Calculated properties

Pb6SnSSe6 (space group R3m, No. 160) was studied in r2SCAN meta-GGA (remark: doubtful), where its electron effective mass equals 0.15 m₀.